Calculated properties

A neutral phosphorus antisite on the bismuth site (PBi) in La2Sc2Bi2P (I4/mmm) (supercell size: 35 atoms) was studied in r²SCAN, where its density of electronic states g(E) within roughly 0.4 eV on either side of the Fermi level equals 0.838 states/eV per atom.
Within r²SCAN, a neutral Ti vacancy (site 4 of 5) in Ti12InSn3 (Pmmm) (32-atom cell) is found to have an average outward movement of the atoms coordinating the defect site of -0.001 Å and a maximum host-atom displacement Δr_max of 0.159 Å.
Within r²SCAN, the (110) surface of Ta2Co2AlSb (I-42d) (6.1 Å film) is found to have a surface energy of 2.51 J/m2.
Within r²SCAN, the (11-20) surface of Sr2IrZn (R3m) (15.1 Å film) is found to have a ⟨d_NN⟩ of 2.765 Å, a film thickness (nucleus to nucleus) of 13.09 Å and a shortest interatomic distance of 2.413 Å.
A silicon substitutional on gallium (SiGa) (next to 6 Mg and 3 Sc) in MgScGa (P31m) (1 out of 9) was studied in r²SCAN, where its density of electronic states g(E) within roughly 0.4 eV on either side of the Fermi level equals 0.490 states/eV per atom.
Within HSE06, CaFeCoC2 (I-4m2) is found to have a computed bandgap energy of 0.00 eV.
Mg4Pd9AuP4 (Cmmm) (middle pair) was studied in HSE06 (remark: doubtful: it includes the strain energy of another functional's geometry), where its binding energy E_b of the defect pair (negative for attraction) equals 0.004 eV.
The (100) surface of Al3AsSb2 (I-4m2) (10.6 Å film) was studied in HSE06, where its conduction band minimum below the vacuum level equals 4.25 eV.
Within rVV10, a neutral Te interstitial in SnTe2 (P-3m1) (27-atom cell) (remark: doubtful: the cell, or its vacuum, may be too small for this result) is found to have a density of electronic states g(E) within roughly 0.4 eV on either side of the Fermi level of 0.545 states/eV per atom.
The (110) surface of SrYAgSSe2 (Cmcm) (3.9 Å film) was studied in HSE06, where its ionization potential equals 5.22 eV.
PdTl2Cl6 (Fm-3m) was studied in HSE06, where its lattice constant a equals 9.972 Å, its ρ equals 4.876 g/cm³, its ⟨d_NN⟩ equals 2.581 Å and its mean nearest-neighbour (NN) separation for chlorine equals 2.310 Å.
Within PET-OMat-S (machine-learned potential), BaAu2Al3 (C2/m) is found to have a bulk modulus B of 56 GPa.